Calculated properties

According to LAK on r2SCAN geometries, an In atom (bonded to 6 O; 2.66 Å from the defect) at interstitial H (charge +1; as a hydroxyl; nearest metals Zn at 2.4 Å, Zn at 2.5 Å, In at 2.7 Å, In at 2.7 Å and Zn at 3.0 Å) in amorphous ternary oxide containing indium and zinc in a mole ratio of 1 to 2 (remark: such values missed their lab check, which had only other elements; a learned potential made the glass) has a ¹¹⁵In nuclear quadrupole coupling constant (C_Q) of 231 MHz.
At the r²SCAN level, an In atom (with a share of the trapped electrons; neighbours O at 2.10, 2.16 and 2.29 Å; nearest metal In at 2.99 Å; 2.49 Å from the defect) at interstitial H (charge -1; as a hydroxyl; nearest metals In at 2.5 Å, In at 2.6 Å, Ga at 2.6 Å, In at 2.6 Å and In at 2.8 Å) in amorphous 3:2:1 indium-gallium-zinc oxide (remark: such values missed their lab check, which had only other elements; a learned potential made the glass; it may ionize in a larger cell; metals trap two of the electrons, and in HSE06 such forms are almost never as stable as charge +1) shows a ¹¹⁵In nuclear quadrupole coupling constant (C_Q) of 330 MHz and a quadrupolar asymmetry parameter η_Q of 0.44.
According to HSE06 on r2SCAN geometries, an In atom (bonded to 4 O and 1 H; to 5 O without the defect; 2.20 Å from the defect) at an O vacancy holding one H (charge -1; as H on metal; the missing O was bonded to 2 In and 2 Zn; nearest metals Zn at 1.7 Å, In at 2.2 Å, Zn at 2.3 Å, In at 2.6 Å and Zn at 3.7 Å) in amorphous 3:1:1 indium-gallium-zinc oxide (remark: such values missed their lab check, which had only other elements; a learned potential made the glass; it may ionize in a larger cell; metals trap two of the electrons, and in HSE06 such forms are almost never as stable as charge +1) has a ¹¹⁵In nuclear quadrupole coupling constant (C_Q) of 291 MHz.
At the r²SCAN level, an In atom (neighbours O at 2.08, 2.08, 2.09, 2.21 and 2.25 Å; nearest metal In at 3.14 Å; 2.89 Å from the defect) at interstitial H (charge +1; as a hydroxyl; nearest metals Zn at 2.4 Å, In at 2.6 Å, Zn at 2.8 Å, In at 2.9 Å and In at 2.9 Å) in amorphous ternary oxide containing indium and zinc in a mole ratio of 2 to 1 (remark: such values missed their lab check, which had only other elements; a learned potential made the glass) shows a ¹¹⁵In nuclear quadrupole coupling constant (C_Q) of 309 MHz and a quadrupolar asymmetry parameter η_Q of 0.27.
According to HSE06 on r2SCAN geometries, an In atom (bonded to 5 O; to 7 O without the defect; 2.50 Å from the defect) at an O vacancy (charge +2; the missing O was bonded to 2 In and 2 Zn; nearest metals Zn at 2.2 Å, In at 2.3 Å, In at 2.5 Å, Zn at 2.5 Å and In at 3.4 Å) in amorphous 10:1:1 indium-gallium-zinc oxide (remark: such values missed their lab check, which had only other elements; a learned potential made the glass) has a ¹¹⁵In nuclear quadrupole coupling constant (C_Q) of 332 MHz.
At the r²SCAN level, an In atom (bonded to 5 O; 3.55 Å from the defect) at an O vacancy (charge +2; the missing O was bonded to 1 In and 2 Zn; nearest metals Zn at 2.0 Å, Zn at 2.1 Å, In at 2.3 Å, Zn at 3.2 Å and In at 3.6 Å) in amorphous ternary oxide containing indium and zinc in a mole ratio of 5 to 1 (remark: such values missed their lab check, which had only other elements; a learned potential made the glass) shows a ¹¹⁵In nuclear quadrupole coupling constant (C_Q) of -225 MHz and a quadrupolar asymmetry parameter η_Q of 0.82.
At the LAK on r2SCAN geometries level, an In atom (bonded to 6 O; 3.48 Å from the defect) at an O vacancy (charge +2; the missing O was bonded to 4 In; nearest metals In at 2.5 Å, In at 2.5 Å, In at 2.5 Å, In at 2.7 Å and In at 3.5 Å) in amorphous In2O3 (remark: such values missed their lab check, which had only other elements; a learned potential made the glass) shows a ¹¹⁵In nuclear quadrupole coupling constant (C_Q) of -112 MHz.
At the HSE06 on r2SCAN geometries level, an In atom (bonded to 6 O; 3.41 Å from the defect) at interstitial H (charge -1; as H on metal; nearest metals In at 1.8 Å, In at 2.0 Å, In at 3.0 Å, In at 3.4 Å and Ga at 3.5 Å) in amorphous In-Ga oxide (In:Ga = 2:1) (remark: such values missed their lab check, which had only other elements; a learned potential made the glass; usually not the lowest form at this charge; includes a lasting rearrangement of the glass) shows a ¹¹⁵In nuclear quadrupole coupling constant (C_Q) of -174 MHz.
At the HSE06 on r2SCAN geometries level, an In atom (bonded to 6 O; to 5 O without the defect; 2.91 Å from the defect) at an O vacancy (charge +2; the missing O was bonded to 2 In and 1 Zn; nearest metals In at 2.3 Å, Zn at 2.6 Å, Zn at 2.8 Å, In at 2.9 Å and Zn at 3.2 Å) in amorphous 2:1:2 indium-gallium-zinc oxide (remark: such values missed their lab check, which had only other elements; a learned potential made the glass) shows a ¹¹⁵In nuclear quadrupole coupling constant (C_Q) of 354 MHz.
At the r²SCAN level, an In atom (bonded to 5 O at 2.07 to 2.24 Å) in amorphous 2:1:3 indium-gallium-zinc oxide (no defects, quench #4) (remark: such values missed their lab check, which had only other elements; a learned potential made the glass) shows a ¹¹⁵In nuclear quadrupole coupling constant (C_Q) of 241 MHz and a quadrupolar asymmetry parameter η_Q of 0.61.
At the r²SCAN level, an In atom (bonded to 5 O; 3.97 Å from the defect) at interstitial H (charge +1; as a hydroxyl; nearest metals Ga at 2.6 Å, Ga at 2.6 Å, Ga at 2.7 Å, Ga at 3.1 Å and In at 3.3 Å) in amorphous ternary oxide containing indium and gallium in a mole ratio of 1 to 2 (remark: such values missed their lab check, which had only other elements; a learned potential made the glass; includes a lasting rearrangement of the glass) shows a ¹¹⁵In nuclear quadrupole coupling constant (C_Q) of 198 MHz and a quadrupolar asymmetry parameter η_Q of 0.37.
According to r²SCAN, an In atom (with a share of the trapped electrons; neighbours O at 2.08, 2.10, 2.14 and 2.25 Å; nearest metal In at 2.84 Å; 4.87 Å from the defect) at interstitial H (charge -1; as a hydroxyl; nearest metals In at 2.5 Å, In at 2.5 Å, Zn at 2.5 Å, In at 2.6 Å and In at 2.7 Å) in amorphous 5:1:3 indium-gallium-zinc oxide (remark: such values missed their lab check, which had only other elements; a learned potential made the glass; it may ionize in a larger cell; metals trap two of the electrons, and in HSE06 such forms are almost never as stable as charge +1; includes a lasting rearrangement of the glass) has a ¹¹⁵In nuclear quadrupole coupling constant (C_Q) of -86 MHz and a quadrupolar asymmetry parameter η_Q of 0.67.
According to r²SCAN, an In atom (with a share of the trapped electrons; neighbours O at 2.14, 2.14, 2.14 and 2.61 Å; nearest metal In at 2.86 Å; 1.62 Å from the defect) at an O vacancy with one H 2.6 Å away (charge -1; as H on metal; the missing O was bonded to 2 In and 2 Zn; the metals nearest to the vacant site are In at 1.6 Å, In at 2.0 Å, Zn at 2.2 Å, Zn at 2.3 Å and Ga at 3.4 Å) in amorphous InGaZnO4 of low density (5.24 g/cm³) (remark: such values missed their lab check, which had only other elements; a learned potential made the glass; metals trap two of the electrons, and in HSE06 such forms are almost never as stable as charge +1) has a ¹¹⁵In nuclear quadrupole coupling constant (C_Q) of -337 MHz and a quadrupolar asymmetry parameter η_Q of 0.39.
At the LAK on r2SCAN geometries level, an In atom (bonded to 6 O; to 5 O without the defect; 2.98 Å from the defect) at interstitial H (charge +1; as a hydroxyl; nearest metals Ga at 2.4 Å, Zn at 2.6 Å, In at 3.0 Å, Ga at 3.1 Å and Zn at 3.3 Å) in amorphous In-Ga-Zn oxide (In:Ga:Zn = 1:3:2) (remark: such values missed their lab check, which had only other elements; a learned potential made the glass) shows a ¹¹⁵In nuclear quadrupole coupling constant (C_Q) of -315 MHz.
According to HSE06 on r2SCAN geometries, an In atom (bonded to 6 O; 3.49 Å from the defect) at interstitial H (charge -1; as H on metal; nearest metals In at 1.8 Å, In at 3.1 Å, In at 3.4 Å, In at 3.5 Å and In at 3.5 Å) in amorphous 4:1:1 indium-gallium-zinc oxide (remark: such values missed their lab check, which had only other elements; a learned potential made the glass; usually not the lowest form at this charge) has a ¹¹⁵In nuclear quadrupole coupling constant (C_Q) of -208 MHz.
At the r²SCAN level, an In atom (bonded to 5 O at 2.05 to 2.58 Å) in amorphous ternary oxide containing indium and zinc in a mole ratio of 1 to 1 (no defects, quench #7) (remark: such values missed their lab check, which had only other elements; a learned potential made the glass) shows a ¹¹⁵In nuclear quadrupole coupling constant (C_Q) of -156 MHz and a quadrupolar asymmetry parameter η_Q of 0.85.
At the r²SCAN level, an In atom (with a share of the trapped electrons; neighbours O at 2.19, 2.19, 2.32 and 2.42 Å; nearest metal Ga at 2.59 Å; 1.88 Å from the defect) at an O vacancy (charge 0; the missing O was bonded to 2 In, 1 Ga and 1 Zn; nearest metals In at 1.9 Å, Ga at 2.2 Å, Zn at 2.4 Å, In at 2.8 Å and Ga at 3.5 Å) in amorphous In-Ga-Zn oxide (In:Ga:Zn = 2:3:1) (remark: such values missed their lab check, which had only other elements; a learned potential made the glass; the sign means little, as η is near 1) shows a ¹¹⁵In nuclear quadrupole coupling constant (C_Q) of -226 MHz and a quadrupolar asymmetry parameter η_Q of 0.97.
At the LAK on r2SCAN geometries level, an In atom (bonded to 5 O and 1 H; to 6 O without the defect; 2.10 Å from the defect) at an O vacancy holding two H (charge 0; as two H on metals; the missing O was bonded to 3 In and 1 Zn; nearest metals Zn at 2.3 Å, In at 2.3 Å, In at 2.4 Å, In at 2.5 Å and In at 3.0 Å) in amorphous 1:3:6 indium-gallium-zinc oxide (remark: such values missed their lab check, which had only other elements; a learned potential made the glass) shows a ¹¹⁵In nuclear quadrupole coupling constant (C_Q) of -136 MHz.
According to LAK on r2SCAN geometries, an In atom (bonded to 6 O; 2.63 Å from the defect) at interstitial H (charge -1; as a hydroxyl; nearest metals Ga at 2.4 Å, In at 2.6 Å, In at 2.7 Å, In at 2.8 Å and In at 2.9 Å) in amorphous ternary oxide containing indium and gallium in a mole ratio of 3 to 1 (remark: such values missed their lab check, which had only other elements; a learned potential made the glass; metals trap two of the electrons, and in HSE06 such forms are almost never as stable as charge +1; includes a lasting rearrangement of the glass) has a ¹¹⁵In nuclear quadrupole coupling constant (C_Q) of -239 MHz.
At the HSE06 on r2SCAN geometries level, an In atom (bonded to 5 O; 3.48 Å from the defect) at an O vacancy holding one H (charge -1; as H on metal; the missing O was bonded to 1 In and 3 Zn; nearest metals Zn at 1.5 Å, Zn at 1.9 Å, In at 2.2 Å, Zn at 2.7 Å and Zn at 2.9 Å) in amorphous ternary oxide containing indium and zinc in a mole ratio of 1 to 3 (remark: such values missed their lab check, which had only other elements; a learned potential made the glass; it may ionize in a larger cell; metals trap two of the electrons, and in HSE06 such forms are almost never as stable as charge +1) shows a ¹¹⁵In nuclear quadrupole coupling constant (C_Q) of 162 MHz.
At the HSE06 on r2SCAN geometries level, an In atom (bonded to 5 O at 2.13 to 2.20 Å) in amorphous ternary oxide containing indium and gallium in a mole ratio of 1 to 5 (no defects, quench #8) (remark: such values missed their lab check, which had only other elements; a learned potential made the glass) shows a ¹¹⁵In nuclear quadrupole coupling constant (C_Q) of 248 MHz.
At the r²SCAN level, an In atom (bonded to 5 O; 2.85 Å from the defect) at an O vacancy (charge 0; the missing O was bonded to 1 In and 2 Ga; nearest metals Ga at 1.6 Å, Ga at 1.6 Å, In at 2.9 Å, Ga at 3.1 Å and Zn at 3.1 Å) in amorphous In-Ga-Zn oxide (In:Ga:Zn = 1:2:1) (remark: such values missed their lab check, which had only other elements; a learned potential made the glass) shows a ¹¹⁵In nuclear quadrupole coupling constant (C_Q) of 360 MHz and a quadrupolar asymmetry parameter η_Q of 0.39.